[DFT-HSE06] BN in F-43m, vacancy of B next to interstitial H, charge -1, spin 1/2, about Cs symmetry, nucleus: N with 3 B at 1.52 to 1.53 Å, with the most spin: ¹⁴N principal hyperfine coupling constant (smallest in magnitude) = 11.6 MHz, ¹⁴N principal hyperfine coupling constant (middle by magnitude) = 11.7 MHz, principal ¹⁴N hyperfine coupling constant of largest magnitude = 115 MHz, core polarisation term of the ¹⁴N isotropic HFCC = -34.3 MHz